Computed values

Al₇BN₈ (Cm, no. 8), boron-site ruthenium, ordered alloy by r2SCAN with HSE06 band edges => minimum stable charge state -2 e
amorphous In-Ga-Zn-O (In:Ga:Zn = 5:1:6), In atom (neighbours O at 2.05, 2.07, 2.16, 2.19 and 2.22 Å; nearest metal In at 3.14 Å), non-defective cell, melt-quench realization 2 by LAK ΔSCF on r2SCAN geometries (remark: not checked against measurements; a learned potential made the glass) => EB(In 3d) − ⟨EB(In 3d, defect-free film)⟩ 0.12 eV
Si₃Ge (P-4m2) with a substitutional Ga concentration of 7.5×10²⁰/cm³ (6.25% of Ge lattice sites), ordered alloy supercell, periodic charge-neutral doping, pristine r2SCAN lattice constants, SOC not included by HSE06 on r2SCAN geometries (remark: not checked against measurements) => number of delocalised holes introduced per dopant 1, computed Eg (undoped host) 0.907 eV
isolated neutral H–Sc diatomic system, lowest-energy state found, with respect to the isolated atoms by scalar-relativistic MP2 (remark: not checked against measurements) => potential energy of interaction with the atoms 0.25 Å apart 362.8 eV, potential energy of interaction with the atoms 0.3 Å apart 252.6 eV, potential energy of interaction with the atoms 0.35 Å apart 179.3 eV, potential energy of interaction with the atoms 0.4 Å apart 129.0 eV, potential energy of interaction with the atoms 0.45 Å apart 94.15 eV, potential energy of interaction with the atoms 0.5 Å apart 69.61 eV